rhombohedral ordered Ba$_{0.5}$Sr$_{0.5}$S in R-3m was studied in r2SCAN, where its density equals 3.96 g/cm³, its energy above competing phases equals 13 meV/atom and its cohesive energy equals 4.87 eV/atom.
Within Boltzmann equation in PET-OMAD (on a structure that the potential relaxed and DFT didn't), α-gallium fluoride (temperature: 300) is found to have a mean lattice thermal conductivity at 300 K by the Boltzmann equation in a learned potential of 8.70 W/(m K), a lattice thermal conductivity in its best direction at 300 K by the Boltzmann equation in a learned potential of 11.20 W/(m K), a lattice thermal conductivity in its worst direction at 300 K by the Boltzmann equation in a learned potential of 7.40 W/(m K), a ratio of the best direction's lattice thermal conductivity to the worst's at 300 K by the Boltzmann equation in a learned potential of 1.51, a mean lattice thermal conductivity with one isotope of each element at 300 K by the Boltzmann equation in a learned potential of 8.70 W/(m K) and a mean width of the phonons, as a share of their frequency, at 300 K by the Boltzmann equation in a learned potential of 2.4 %.
tetragonal Ti$_{2}$Nb$_{2}$Hg in I4/mmm was studied in PBEsol with the coupling to phonons, where its Sommerfeld coefficient γ equals 16.85 mJ/(mol K²).
Within r2SCAN, tetragonal MgPd$_{2}$Be in P4/mmm is found to have a phonon-limited resistivity at 300 K along the best direction in r2SCAN of 4.19 μΩ cm, a ratio of the highest to the lowest resistivity by direction in r2SCAN of 1.45, a phonon-limited resistivity at 77 K by Ziman's formula in r2SCAN of 0.76 μΩ cm, a rise of the phonon-limited resistivity with temperature at 300 K of 0.39 % per K, a Drude lifetime of the electrons at 300 K in r2SCAN of 18.4 fs and a plasma energy in r2SCAN of 7.09 eV.
trigonal InSnP in P3m1 was studied in r2SCAN, where its computed band gap equals 0.00 eV.
trigonal PtHf$_{2}$Se$_{4}$S$_{2}$ in P-3m1 was studied in Boltzmann equation in r2SCAN+D4, where its mean lattice thermal conductivity at 300 K by the Boltzmann equation in r2SCAN equals 16.46 W/(m K).
Within r2SCAN, LiTaSiO5 in Cc is found to have a net magnetic moment of 0.00 μB per atom.
tetragonal Sc$_{2}$BC$_{2}$ in I4/mmm was studied in r2SCAN, where its net magnetic moment equals 0.00 μB per atom.